Calculated properties

Crystal & Space group & System & Method & Calculated bandgap energy [eV] \\
\hline
As1 Ga3 In2 N4 & P1, No. 1 & under uniaxial strain of +2.4% in the [001] direction, other dimensions fixed & DFT (r2SCAN) & 0.53 \\
Cd2 I1 P1 & - & 2D form, at the lattice parameters of Cd$_2$AsI & hybrid DFT (HSE06) & 1.32 \\
Ba2 O9 Sr1 Ti3 & P4/mmm, No. 123 & under uniaxial strain of -4.5% in the [100] direction & DFT (PBEsol) & 1.71 \\
In2Te3 & - & sheet, on the lattice of Sb2Te3 & r²SCAN+SOC & 0.00 \\